DFT results

Q: What does PET-OMat-S (machine-learned potential) give for ScAgTe2 (I-42d) (at p = 1 GPa)?
A: The volume is 33.7 Å³ per atom.

Q: What does rigid-ion Morse (force field) give for ZrGeO4 (Pmmn)?
A: The lowest optical phonon at the zone centre (negative if imaginary) is -181.4 cm⁻¹.

Task: estimate the SevenNet-l3i5 (machine-learned potential) result for HfZrSi2 (Pmc21) (+0.8% biaxial strain in the (010) plane).
Answer: volume 17.7 Å³ per atom

Q: What does MACE-MPA-0+D3(BJ) (machine-learned potential) give for ordered SnS1.25Se0.75 (P3m1) (-4.5% biaxial strain parallel to (0001))?
A: The volume is 22.1 Å³ per atom.

Q: What does PBE+SOC give for ordered Sn0.625Si0.375 (P3m1)?
A: The density of states within about 0.2 eV of the Fermi level is 0.161 states/eV per atom.

Task: estimate the PBE+D3(BJ) result for MgSnO3 (P4mm) (remark: doubtful).
Answer: hole mass (harmonic mean over directions) 2.442 m_e

Task: estimate the GW (G₀W₀@PBE) result for SnSiGe2O8 (P-1) ((001) biaxial strain, ε_∥ = +1%, ε_⊥ = 0).
Answer: calculated smallest direct gap 3.640 eV

Q: What does DFT (r2SCAN) give for VNa3O4 (I-42m) (+2.4% biaxial strain parallel to (001))?
A: The lowest optical phonon at the zone centre (negative if imaginary) is 141.6 cm⁻¹, the mean electronic relative permittivity is 2.560, the long-wavelength refractive index (mean over directions) is 1.600 and the birefringence (extraordinary less ordinary index) is -0.006.

Q: What does optB86b-vdW give for GaNiTi (P-62m) (remark: doubtful: it includes the strain energy of another functional's geometry)?
A: The formation energy is -0.57 eV per atom.

Q: What does PBE+U give for EuLa2Te4 (I-42d)?
A: The lattice constant a is 9.758 Å and the lattice constant c is 9.751 Å.

Q: What does DFT (PBEsol) give for GaScYN3 (Cm) (-1% biaxial strain parallel to (001))?
A: The volume is 11.7 Å³ per atom.

Task: estimate the RPBE result for a 2D form of ordered HfS1.5Se0.5 (+3% in-plane uniaxial strain perpendicular to the shortest lattice vector, other dimensions fixed).
Answer: electron affinity 4.90 eV

Q: What does DFT-LDA give for GaRhLi2 (F-43m) (+1.5% biaxial strain parallel to (001))?
A: The density of states within about 0.2 eV of the Fermi level is 0.330 states/eV per atom and the mean Fermi velocity is 7.687 10⁵ m/s.

Q: What does DFT (PBE) give for Mo3V (Cmmm)?
A: The density of states within about 0.2 eV of the Fermi level is 0.554 states/eV per atom and the mean Fermi velocity is 6.003 10⁵ m/s.

Task: estimate the MACE-MPA-0 (machine-learned potential) result for La2FeAlO6 (I4/m) (+1.5% biaxial strain in the (110) plane).
Answer: energy relative to the unstrained cell 4.571 meV/atom and mean in-plane stress, positive in tension 4.109 GPa

Q: What does DFT (PBEsol) give for ordered W0.5Mo0.5N (Imm2) (-1% uniaxial deformation along [010])?
A: The lattice constant a is 2.840 Å, the lattice constant b is 11.27 Å, the lattice constant c is 4.921 Å, the density is 12.98 g/cm³, the mean distance to the nearest neighbour is 2.157 Å and the shortest distance from N to its first shell of neighbours is 2.153 Å.